Computed values

## monoclinic HfTi3O8 (space group Cm, no. 8)
GFN1-xTB (tight binding) results
remark: doubtful
direction-averaged hole mass mh (harmonic mean): 3.271 m0

## MgZnSn2O6 (space group R3), +1.5% biaxial strain in the (0001) plane, other dimensions held
PBE results
direction-averaged hole mass mh (harmonic mean): 2.112 m0

## trigonal GeSi15 (space group P3m1, no. 156), [0001], [11-20] shear strain component = +2.4%
PBEsol results
remark: doubtful: the gap is so narrow that the bands may be inverted
direction-averaged hole mass mh (harmonic mean): 0.244 m0

## cubic Rb2ScAgBr6 (space group Fm-3m, no. 225), (111) biaxial strain, ε = +4.5%
rSCAN results
direction-averaged hole mass mh (harmonic mean): 0.741 m0

## trigonal In5Al3N8 (space group P3m1, no. 156)
PBE results
direction-averaged hole mass mh (harmonic mean): 0.268 m0

## GeSi5N8 (space group Pm), +2.4% biaxial strain in the (010) plane, other dimensions held
GFN1-xTB (tight binding) results
direction-averaged hole mass mh (harmonic mean): 1.944 m0
strain-induced change in total energy: 17.52 meV atom⁻¹
mean biaxial stress (tension positive): 9.609 GPa

## Ba2ZrTiO6 (space group P4/mmm), -3% biaxial strain in the (001) plane
PBEsol results
remark: doubtful
direction-averaged hole mass mh (harmonic mean): 1.148 m0
strain-induced change in total energy: 30.90 meV atom⁻¹

## Tl6TeO6 (space group R-3), +2.25% uniaxial strain along [1-100]
PBE results
direction-averaged hole mass mh (harmonic mean): 0.969 m0
strain-induced change in total energy: 0.290 meV atom⁻¹
tension-positive uniaxial stress: 0.205 GPa

## hexagonal B2NP (space group P-6m2, no. 187), at a pressure of 4.5 GPa
r²SCAN+rVV10 results
direction-averaged hole mass mh (harmonic mean): 0.107 m0

## magnesium aluminate spinel (space group Fd-3m, no. 227)
r2SCAN results
direction-averaged hole mass mh (harmonic mean): 2.667 m0

## In2GaAlS6 (space group R3)
r2SCAN results
direction-averaged hole mass mh (harmonic mean): 0.689 m0

## monoclinic Sc2GaAlO6 (space group Cm, no. 8), at a pressure of 5 GPa
PBE results
remark: doubtful
direction-averaged hole mass mh (harmonic mean): 5.229 m0

## PdHgP4 (space group Pc)
PBEsol results
direction-averaged hole mass mh (harmonic mean): 0.838 m0

## orthorhombic WMoO6 (space group Cmm2, no. 35), +3% uniaxial deformation along [001]
r2SCAN results
remark: doubtful
direction-averaged hole mass mh (harmonic mean): 1.550 m0

## β-lithium metatitanate (space group C2/c, no. 15), (100) biaxial strain, ε = -1%
PBEsol results
remark: doubtful
direction-averaged hole mass mh (harmonic mean): 1.512 m0

## orthorhombic SrPbZr2O6 (space group Pmm2, no. 25), (010) biaxial strain, ε = +1.6%
LDA results
remark: doubtful
direction-averaged hole mass mh (harmonic mean): 1.855 m0

## SiGe3S8 (space group C2)
PBE results
direction-averaged hole mass mh (harmonic mean): 0.872 m0

## Al4TeSe2S, isolated sheet
LDA results
direction-averaged hole mass mh (harmonic mean): 0.245 m0

## CsAlH4 (space group Pnma)
PBE results
remark: doubtful
direction-averaged hole mass mh (harmonic mean): 3.280 m0

## orthorhombic Cs2TeSe2 (space group Cmc2_1, no. 36), +1.6% strain along [010], no Poisson relaxation
LDA results
direction-averaged hole mass mh (harmonic mean): 1.282 m0

## rhombohedral Mg2Ge2N3Cl3 (space group R3, no. 146), (10-10) biaxial strain, ε = +1.2%
LDA results
remark: doubtful
direction-averaged hole mass mh (harmonic mean): 0.867 m0

## monoclinic Se3Cl2 (space group P2_1/c, no. 14), -2.4% uniaxial deformation along [100]
PBEsol+D3(BJ) results
remark: doubtful
direction-averaged hole mass mh (harmonic mean): 1.910 m0

## trigonal CdZnS2 (space group P3m1, no. 156), (11-20) biaxial strain, ε = +1.5%
PBEsol+D3 results
direction-averaged hole mass mh (harmonic mean): 0.412 m0

## Na2CoSnO4 (space group C2/m)
PBE results
remark: doubtful
direction-averaged hole mass mh (harmonic mean): 5.333 m0

## rhombohedral Al2SbBi (space group R3m, no. 160)
PBEsol results
direction-averaged hole mass mh (harmonic mean): 0.075 m0

## monoclinic K3TaNb2O9 (space group Cm, no. 8), (100) biaxial strain, ε = +2%
PBEsol results
remark: doubtful
direction-averaged hole mass mh (harmonic mean): 1.772 m0

## ZnSn2GeO4 (space group Cm), at 2 GPa
SCAN results
direction-averaged hole mass mh (harmonic mean): 2.112 m0

## Sr2HfSnO6 (space group I4/m)
r2SCAN results
remark: doubtful
direction-averaged hole mass mh (harmonic mean): 1.939 m0

## rhombohedral ScGa3O6 (space group R3, no. 146)
mBJ results
direction-averaged hole mass mh (harmonic mean): 2.295 m0

## Cu4In3GaO8 (space group P2/m), at 6 GPa
PBE results
remark: doubtful
direction-averaged hole mass mh (harmonic mean): 1.243 m0

## CdSc2S4 (space group Fd-3m)
optB88-vdW results
direction-averaged hole mass mh (harmonic mean): 0.444 m0

## orthorhombic InGaAl4P6 (space group C222, no. 21)
GLLB-SC results
direction-averaged hole mass mh (harmonic mean): 0.348 m0